Calculated properties

amorphous phase of InGaZnO4 (270 K/ps quench), O atom (bonded to 3 In and 1 Zn; 2.59 Å from the defect) at an O vacancy (charge +2; the missing O was bonded to 1 In and 2 Ga; nearest metals Ga at 1.6 Å, Ga at 2.1 Å, In at 2.3 Å, In at 3.3 Å and Zn at 3.6 Å) by HSE06 on r²SCAN geometries (remark: such values missed their lab check; a learned potential made the glass; includes a lasting rearrangement of the glass) => quadrupole coupling C_Q of ¹⁷O -2.83 MHz